Compound; Theory; Remark; Result
SiCl4(ads) → SiCl3(ads) + Cl(ads) on the Co(0001) surface; optB88-vdW//rev-vdW-DF2; "the same calculation in rev-vdW-DF2 missed its lab check; DFT didn't follow the whole path"; "E_a from the adsorbed reactant 0.55 eV; apparent activation barrier, referenced to the gas-phase reactant 0.00 eV"
the reaction SiH2Cl2* → SiHCl2* + H* on Si-terminated IrSi(011) (axes b < a < c); RPBE//rev-vdW-DF2; the reactant is unbound in this method, so this means little; E_a from the adsorbed reactant 0.13 eV